Computed values

Crystal & Space group & System & Theory & Remark & Incompressibility [GPa] \\
\hline
Y$_{2}$TiAg$_{6}$ & P6/mmm & - & MACE-MPA-0 (machine-learned potential) & - & 73 \\
SrZn$_{2}$InGe & I4mm & - & PET-OMAD-S (machine-learned potential) & - & 53 \\
SrCd$_{3}$Ga$_{2}$ & P6/mmm & lattice parameters set to SrAg$_{3}$Ga$_{2}$ values & DFT-PBEsol & - & 93 \\
Nb$_{3}$VTe$_{8}$ & P$\bar{6}$m2 & - & rVV10 & - & 38 \\
FeCo3Pd4Ni6 & Pm & - & EAM (force field) & - & 155 \\
Ba$_{2}$CoCuN & P4/mmm & lattice parameters set to Ba$_{2}$CoAuN values & DFT-PBEsol & - & 58 \\
ordered Cd$_{0.25}$Mg$_{0.75}$S$_{0.5}$Te$_{0.5}$ & R3m & - & SevenNet-0 (machine-learned potential) & - & 40 \\
Pd$_{4}$Ag$_{3}$Al & I4/mmm & - & DFT-PBEsol & - & 160 \\
TaWCo$_{9}$Cu & R3m & - & DFT-r2SCAN & - & 234 \\
EuAgTeF & P4/nmm & - & SevenNet-l3i5 (machine-learned potential) & - & 44 \\
MgSiAsP & P1 & P1 atomic arrangement with 58% mixed pairs & SevenNet-0 (machine-learned potential) & - & 65 \\
LiMnAu$_{2}$ & Fm$\bar{3}$m & - & DFT-PBEsol & doubtful & 105 \\
Mg$_{3}$S$_{2}$Te & Immm & - & DFT-PBEsol & - & 65 \\
R-Nb$_{2}$O$_{5}$ & - & - & rVV10 & - & 152 \\
TiSn$_{2}$PtSe$_{8}$ & P2/m & - & vdW-DF2 & - & 28 \\
Ni$_{3}$Bi$_{2}$Te$_{2}$ & C2/m & - & PET-OMat-S (machine-learned potential) & - & 74 \\
ScBi$_{2}$Sb & Cmc2$_{1}$ & - & DFT-r2SCAN & - & 52 \\
MgZrHg & P4/nmm & - & DFT-r2SCAN & - & 70 \\
SmNiSi & I4$_{1}$md & - & MACE-MPA-0 (machine-learned potential) & - & 94 \\
Mo$_{2}$ZnN & P6$_{3}$/mmc & - & PET-OMat-S (machine-learned potential) & - & 201 \\
La2ZrSn2 & Immm & - & DFT-PBEsol & - & 66 \\
Y$_{3}$Ru$_{2}$Al & P4/mmm & - & DFT-HSE06 & - & 93 \\
Ta$_{2}$Mo$_{8}$AlNi & P$\bar{1}$ & - & DFT-PBEsol & - & 236 \\
Au$_{4}$AgGa & Cmmm & lattice parameters set to Au$_{4}$CuGa values & MACE-MPA-0 (machine-learned potential) & - & 163 \\